r2SCAN on HSE06 geometries predicts that a vacancy on the Ga sublattice (VGa) in alpha-gallium nitride (charge 0, spin 3/2, about C3v symmetry, nucleus: N with 4 Ga at 1.94 to 1.96 Å, 3.03 Å from the atom with the most spin, mean of 9 alike) (remark: in a test radical the isotropic part was over 25% off the all-electron value) has a ¹⁴N Fermi contact hyperfine constant of 1.14 MHz and a ¹⁴N dipolar HFCC A_dip (A∥ = A_iso + 2A_dip) of 0.70 MHz.
r2SCAN on HSE06 geometries predicts that the vacancy–Mg complex (VN–MgSi) in beta-silicon nitride (charge -2, spin 1/2, on the N site with 3 Si at a mean 1.73 Å, about Cs symmetry, nucleus: N with 2 Si at 1.66 Å and 1 Mg at 2.00 Å, 3.05 Å from the atom with the most spin) (remark: in a test radical the isotropic part was over 25% off the all-electron value) has a ¹⁴N Fermi contact hyperfine constant of 7.70 MHz and a ¹⁴N dipolar HFCC A_dip (A∥ = A_iso + 2A_dip) of 0.76 MHz.
PBEsol on HSE06 geometries predicts that interstitial N in wurtzite AlN (P63mc) (charge 0, spin 1/2, about Cs symmetry, nucleus: N with 4 Al at 1.86 to 1.91 Å, 2.8 Å from the atom with the most spin, mean of 2 alike) has a ¹⁴N Fermi contact hyperfine constant of 2.84 MHz, a ¹⁴N dipolar HFCC A_dip (A∥ = A_iso + 2A_dip) of 1.09 MHz, a ¹⁴N nuclear quadrupole coupling constant of -0.46 MHz and a spin density integrated over the atom's Voronoi cell of 0.019 electrons.